First-principles data

cobalt iridium chloride CoIrCl6 (space group #15), (13-1) slab, without spin polarization by r2SCAN+rVV10 (remark: may be polar) → surface energy γ 0.73 J/m^2
intermetallic LaZrNb8 (001) surface (space group #129) by GGA-PBE → surface energy γ 0.65 J/m^2
potassium tungsten phosphide KW2P3 (space group #194), (0001) slab by GGA-PBE → surface energy γ 0.40 J/m^2
ScOF (011) surface (space group #70) by r²SCAN → surface energy γ 0.90 J/m^2
intermetallic Mg2In (10-10) surface (space group #189) by r²SCAN → surface energy γ 0.66 J/m^2
CoRhO2(OH)2 (space group Pm), (201) surface, no spin by r2SCAN+rVV10 (remark: may be polar) → surface energy γ 1.99 J/m^2
cesium copper silicide CsCu2Si (space group #194), (0001) slab, alternative termination by r2SCAN+rVV10 → surface energy γ 0.73 J/m^2
gold vanadium sulfide AuVS2 (space group #187), (10-11) slab by GGA-PBE → surface energy γ 1.02 J/m^2